DFT results

[RPA on r2SCAN's orbitals] single interstitial K atom in a-Si2N2O, total charge +1, sample mean over the set of cells (remark: not checked against measurements; a learned potential made the glass; the guest binds to a flaw of the glass in some cells; from 1 of 3 cells): change from r2SCAN in the barrier to migrate 10 Å from its lowest site = -0.01 eV
[r2SCAN+rVV10] a free-standing (100) film of 8 cation layers cut from tetragonal (P42/nmc) HfO2, indexed on a 3.6 × 3.6 × 5.2 Å cell, with 3 × (O replaced by NH) on each face per 37 Å² cell (remark: not checked against measurements; it may have no barrier to the lower form; only metastable): surface stress along the cell's 5.16 Å edge (positive if tensile) = 0.00 N/m, surface stress perpendicular to the cell's 5.16 Å edge (positive if tensile) = 7.92 N/m, magnitude of the shear surface stress along the cell's 5.16 Å edge = 0.01 N/m
[rev-vdW-DF2] the reaction CCCHCHCHO* + O* → CCCHCCHO* + OH* on Cu(111) (remark: not checked against measurements): reaction energy (each species adsorbed separately) = -0.20 eV
[TASK on r2SCAN geometries] GaAs (F-43m) with Cd on 1.56% of the Ga sites (3.4×10²⁰ cm⁻³), periodic array of neutral dopants, at the undoped r2SCAN lattice, no spin-orbit coupling (remark: the same calculation in HSE06 missed its lab check): rise of the absorption edge (undoped host with as many holes in rigid bands) = 0.284 eV, optical effective mass (undoped host with as many holes in rigid bands) = 0.385 m_e, unscreened plasma energy (undoped host with as many holes in rigid bands) = 1.11 eV
[PBEsol] diamond-cubic germanium in Fd-3m, carbon at an interstitial site, charge state +1, 1 unpaired electron (remark: rough, as its electronic state depends on the k-points): distance from C to Ge (the nearest Ge) = 1.87 Å, distance from C to Ge (the 2nd to 3rd nearest Ge) = 1.94 Å
[B2GP-PLYP-D3(BJ)//ωB97X-D3(BJ)] the gas-phase ion-pair formation e⁻ + CF3CH=CHCF3 → CF3CHCHCF2⁺ + F⁻ + e⁻, parent molecule: (E)-1,1,1,4,4,4-hexafluoro-2-butene (remark: not checked against measurements): thermochemical threshold energy at 0 K = 9.59 eV
[PBE0-D3(BJ)//ωB97X-D3(BJ)] gas-phase dissociation HfF4(OMe2) → HfF3(OMe2) + F (remark: not checked against measurements): bond dissociation energy at 0 K = 6.85 eV
[transition-state theory on optB88-vdW//r2SCAN+rVV10] TiN (100), bare, reaction [C5H4N]* + Ru(EtCp)2 → EtCp* + [C5H4N]Ru(EtCp)* (Ru(EtCp)2 = bis(ethylcyclopentadienyl)ruthenium) at a full inhibitor layer of pyridine (bound by pyridine → C5H4N* + ½ H2; 4.5 per nm²), 1.78 nm² periodic slab, gas held at 10 Pa (remark: not checked against measurements; from a constrained structure, not a true saddle; with estimated vibrations): Arrhenius activation energy of the reaction from the adsorbed state (250 °C) = 8.32 eV, log10 of the rate constant of the reaction from the adsorbed state in s⁻¹ (250 °C) = -66.7, log10 of the reaction probability per collision (250 °C) = -77.8
[HSE06 on r2SCAN geometries] indium(III) arsenide in F-43m, 1/2[1-10](110) slip (remark: not checked against measurements; the cell has little or no gap): unstable stacking fault energy (also relaxed sideways) = 1027 mJ/m²
[HSE06-D3(BJ)//r2SCAN+rVV10] MgCl2(10-14) surface, reaction Mg* + 2 Cl* + 2 pyridine(g) → Mg vacancy + MgCl2(py)2(g) (py = pyridine) at a top Mg atom (originally bonded to 5 Cl), periodic surface cell, 1.56 nm² in area (remark: not checked against measurements): overall reaction energy per atom removed = 0.77 eV
[PBEsol (partly with r2SCAN force constants) + T-matrix and Boltzmann transport] 3C-silicon carbide, potassium substitutional on silicon, 300 K, defect conc. 1E20/cm3, q = +1, 2 unpaired e⁻, relaxation-time approx., excl. free-carrier scattering (remark: the same calculation in r2SCAN missed its lab check on dopants that give free carriers; the defect's scattering is probably a little low; leaves out scattering by the defect's spin or reorientation; may not be converged in the phonon mesh): phonon frequency (below which 50% of the heat is carried) = 2.5 THz, phonon mean free path (below which 50% of the heat is carried) = 550 nm
[a collision-limit estimate on ωB97M-V//PBE0-D3(BJ)] the gas-phase reaction GaCl(OH)2 → Ga(OH)2 + Cl (remark: not checked against measurements): log10 of an upper bound on the high-pressure rate constant in s⁻¹ (200 °C) = -29.0, log10 of an upper bound on the high-pressure rate constant in s⁻¹ (300 °C) = -21.0, log10 of an upper bound on the high-pressure rate constant in s⁻¹ (400 °C) = -15.4
[PBEsol + Landauer transport] C impurity on an interstitial site at the 35.4° Σ27 (1 -4 1)/(-11 -4 5) asymmetric boundary in bcc Mo, position 43 in the MLIP stability order of 67 sites (most stable = 1), coverage of 0.79 solute atoms per nm² (remark: the same calculation in r2SCAN missed its lab check on pure metals' clean boundaries): specific resistance added to the clean boundary's = 0.093 fΩ m², specific resistance = 1.00 fΩ m², mean electron reflection probability (incident from the (1 -4 1) grain) = 56.1 %, mean electron reflection probability (incident from the (-11 -4 5) grain) = 55.5 %, Landauer conductance per area = 0.5569 ×10¹⁵ S/m²
[r2SCAN+rVV10] pristine Rh(111), surface Rh atom (bonded to 9 Rh, and to Mo of the adsorbate; 0.1 Å above the adsorbate-free surface's top heavy atom; one of 3 alike) beside the adsorbed product of the step MoO2Cl* → MoO2* + Cl* (earlier: MoO2Cl2 dissociates at its bond to Cl), coverage 1.01 × 10¹⁴ cm⁻² (remark: the product may have lower forms): shortest bond length Rh-Rh = 2.60 Å, longest bond length Rh-Rh = 2.81 Å, bond length Rh-Mo (to the adsorbate) = 2.42 Å
[CCSD(T)//ωB97X-D3(BJ)] the gas-phase dissociative electron attachment e⁻ + HfI4 → HfI3⁻ + I (remark: not checked against measurements; a ground state's spin is unsure): thermochemical threshold energy at 0 K = 2.21 eV
[B2GP-PLYP-D3(BJ)//ωB97X-D3(BJ)] gas-phase dissociative electron attachment e⁻ + SiH2(SiMe3) → SiH(SiMe3) + H⁻ (remark: not checked against measurements): thermochemical threshold energy at 0 K = 2.62 eV
[HSE06 + a hydrogenic model with r2SCAN's band mass] rhombohedral germanium monotelluride, copper substitutional on germanium (remark: spin-orbit coupling matters here, and is left out; less sure for a partly filled d or f shell; this method missed its lab check): transition level above valence band (0/-1) = 0.00 eV, transition level below conduction band (0/-1) = 0.73 eV
[harmonic transition-state theory on rev-vdW-DF2] reaction Ru(acac)2(CO)* → Ru(acac)(CO)* + acac* on Ru(10-11), acac: acetylacetonate (remark: this method missed its lab check on barriers; the barrier may be too low, as DFT didn't follow the whole path): log10 of the forward rate constant in s⁻¹ (200 °C) = 7.8, log10 of the forward rate constant in s⁻¹ (300 °C) = 8.8, log10 of the forward rate constant in s⁻¹ (400 °C) = 9.5, log10 of the backward rate constant in s⁻¹ (300 °C, per site at unit coverages) = 2.0
[r2SCAN+rVV10] amorphous SiO2 surface with an OH density of 4.1 nm⁻², reaction [CH3O3S]* + HfCp(NMe2)3 → NMe2* + [CH3O3S]Hf(C5H5)(NMe2)2 (HfCp(NMe2)3 = (cyclopentadienyl)tris(dimethylamido)hafnium) at a full inhibitor layer of methanesulfonic acid (bound by MeSO3H + OH* → CH3SO3* + H2O; 3.4 per nm²), less one molecule per cell,, 1.45 nm² of surface per supercell (remark: one patch of a glass that a learned potential made; the slab has a lower form): reacting Hf-O distance at the transition state = 2.79 Å, reacting N-Si distance at the transition state = 1.84 Å, reacting Hf-N distance at the transition state = 2.55 Å, reacting O-Si distance at the transition state = 2.30 Å
[r2SCAN] F at the metal/ceramic-type coincidence boundary joining Rh(111) to the Si-terminated (111) face of 3C-SiC, solute substitution for Rh at a distance of 0.9 Å from the interface plane, one solute per 0.75 nm², 4:3 surface-cell coincidence, 30° rotation, strain on SiC 0.7% and 0.7% (remark: not checked against measurements; an idealized interface, with no sites tried inside the SiC): segregation energy from a substitutional site in bulk Rh (negative if bound) = -0.74 eV
[HSE06 on r2SCAN geometries] amorphous oxide with a metal composition of In:Ga:Zn = 1:3:2, H atom (of a hydroxyl; nearest O at 0.970 and 2.72 Å; its O has Ga at 1.89 Å (which has 4 O), Zn at 2.10 Å (4 O)) at interstitial H (charge +1; as a hydroxyl; nearest metals Ga at 2.3 Å, Zn at 2.4 Å, Ga at 3.3 Å, Zn at 3.3 Å and Zn at 3.4 Å) (remark: such values missed their lab check, which had only other elements; a learned potential made the glass): quadrupole coupling C_Q of ²H = 0.292 MHz, field-gradient asymmetry η = 0.09
[HSE06 on r2SCAN+rVV10 geometries] Sr in place of Hf at the 180° domain wall on (100) in polar orthorhombic (Pca21) Hf0.5Zr0.5O2, with the tetragonal pattern reversed and the polar layers in register, cations ordered in planes that alternate along c, charge -2, defect at (0, 0, 0) of the non-polar parent's cell, one defect per 51 Å² of wall, wall moving with oxygen crossing the cation plane (remark: not checked against measurements): barrier for the same area of wall without the defect = 0.106 eV
[PBEsol] wurtzite GaN in P63mc, interstitial F, in the lowest form on its migration path (remark: a rival form or path lies close; not checked against measurements): relaxation volume (charge -1, Fermi level at the valence band top) = 8.2 Å³, relaxation volume (charge -1, Fermi level at the conduction band bottom) = 2.6 Å³
[HSE06-D3(BJ)//r2SCAN+rVV10] (0001) surface of fluorinated α-Al2O3, 10.2 F atoms/nm², reaction Al(CO)2* + 3 F* → Al vacancy + AlF3(CO)2(g) at a top Al atom (originally bonded to 3 F and 3 O), restructured surface, 1.37 nm² supercell (remark: not checked against measurements; a state may be metastable; the starting site has a lower form; the surface has many rebuilt forms, and lower ones may exist): desorption energy of the etch product = 4.30 eV
[LAK on r2SCAN geometries] non-crystalline InGaZnO4, O atom (bonded to 1 In, 1 Ga and 1 Zn; to 1 In, 1 Ga and 2 Zn without the defect; 2.51 Å from the defect) at an O vacancy (charge 0; the missing O was bonded to 3 In and 1 Ga; nearest metals In at 1.5 Å, In at 2.1 Å, Ga at 2.5 Å, In at 2.8 Å and Ga at 3.5 Å) (remark: such values missed their lab check; a learned potential made the glass): quadrupole coupling C_Q of ¹⁷O = 5.33 MHz
[RPBE//r2SCAN+rVV10] AlOF in the amorphous phase, reaction Al(CO)* + 3 F* → Al vacancy + AlF3(CO)(g) at a top Al atom (originally bonded to 4 F and 2 O), restructured surface, 1.39 nm² supercell (remark: not checked against measurements; a state may be metastable; one site of one small amorphous model): desorption energy of the etch product = 2.03 eV
[RPBE ΔSCF on r2SCAN+rVV10 geometries] bare, unpassivated (001) surface of the C54 polymorph of TiSi2, surface Ti atom (bonded to 7 Si, and to O and N of the adsorbate; 0.1 Å above the adsorbate-free surface's top heavy atom) beside intact adsorbed N2O, coverage 0.64 × 10¹⁴ cm⁻² (remark: its lab check passed, but had no case like this; the thin slab distorts; the surface is metastable, as it has a lower form; its calibration, in a metal, may not carry over; at best metastable, as a reacted form is lower): core-level Ti 2p3/2 binding energy (from the Fermi level, calibrated to one measured line) = 454.11 eV
[ωB97M-V//ωB97X-D3(BJ)] electron-induced fragmentation of gas-phase AuS into S⁺, a neutral gold atom and 2 outgoing electrons (remark: not checked against measurements; includes a large, rough spin-orbit shift): thermochemical threshold energy at 0 K = 13.04 eV
[PBE0-D3(BJ)/SMD//B3LYP-D4 with no outer waters] aqueous half-reaction [MoOF3(HF)(H2O)] + H⁺ + e⁻ ⇌ [MoF4(H2O)2] (remark: the same calculation in ωB97M-V/SMD missed its lab check; the method's mean absolute error on like measurements is 0.38 V; a structure keeps a stray imaginary mode): standard reduction potential vs SHE = 0.26 V
[rev-vdW-DF2] the reaction Ta(HCl)(NH)Cl4* → Ta(NH)Cl4* + HCl* on N-terminated ε-TaN(10-11) (remark: this method missed its lab check; a lower path, on which other bonds change too, may exist; a reactant or product has no intact minimum; further bonds break past the saddle): activation barrier from the adsorbed reactant = 0.59 eV
[harmonic free energies on r2SCAN+rVV10//rev-vdW-DF2] layer of F adatoms on the (100) surface of HfN with mixed Hf-N termination, slab area 1.03 × 10⁻¹⁴ cm² per cell (remark: not checked against measurements; rough, and ignores reactions; a lower bound, as no denser layer was counted): equilibrium coverage (200 °C, under 10 Pa of F2) = 19.5 per nm², equilibrium coverage (300 °C, under 10 Pa of F2) = 19.5 per nm², equilibrium coverage (400 °C, under 10 Pa of F2) = 19.5 per nm²
[PBEsol (partly with r2SCAN force constants) + T-matrix and Boltzmann transport] tetragonal germanium oxide, yttrium substitutional on germanium, -1 charge state, 1 × 10²⁰ defects per cm³, excluding scattering by free carriers, isotropic average (remark: the same calculation in r2SCAN missed its lab check on dopants that give free carriers; the defect's scattering is probably a little low; rough, as an atom is too loosely held to be harmonic): lattice thermal conductivity at 300 K (with only the defect's force-constant change) = 35.1 W/(m K)